DFT results

At the DFT-r2SCAN level, an In atom (bonded to 6 O; 3.40 Å from the defect) at an O vacancy with one H 4.2 Å away (charge -1; as H on metal; the missing O was bonded to 1 In and 2 Ga; the metals nearest to the vacant site are Zn at 1.7 Å, In at 1.8 Å, In at 2.3 Å, In at 2.4 Å and Ga at 3.5 Å) in amorphous oxide with a metal composition of In:Ga:Zn = 4:1:1 (remark: such values missed their lab check, which had only other elements; a learned potential made the glass; metals trap two of the electrons, and in HSE06 such forms are almost never as stable as charge +1; the sign means little, as η is near 1) shows a ¹¹⁵In C_Q of 116 MHz and an EFG tensor asymmetry of 0.99.
At the DFT-r2SCAN level, an In atom (bonded to 5 O; 3.14 Å from the defect) at interstitial H (charge -1; as a hydroxyl; nearest metals Zn at 2.4 Å, Zn at 2.5 Å, In at 2.9 Å, Zn at 3.0 Å and In at 3.1 Å) in amorphous In-Zn oxide (In:Zn = 1:2) (remark: such values missed their lab check, which had only other elements; a learned potential made the glass; it may ionize in a larger cell; metals trap two of the electrons, and in HSE06 such forms are almost never as stable as charge +1; includes a lasting rearrangement of the glass) shows a ¹¹⁵In C_Q of 244 MHz and an EFG tensor asymmetry of 0.52.